HSE06 on r2SCAN geometries run on a-InGaZnO4 obtained at a quenching rate of 3 K ps⁻¹, H atom (neighbours Zn at 1.79 Å (which has 4 O), In at 1.86 Å (5 O); nearest O at 2.46 and 2.53 Å) at interstitial H (charge -1; as H on metal; nearest metals Zn at 1.8 Å, In at 1.9 Å, Zn at 2.5 Å, In at 3.4 Å and Zn at 3.5 Å) (remark: such values missed their lab check, which had only other elements; a learned potential made the glass; usually not the lowest form at this charge; includes a lasting rearrangement of the glass; the sign means little, as η is near 1) finished: quadrupole coupling C_Q of ²H = 0.037 MHz, field-gradient asymmetry η = 0.95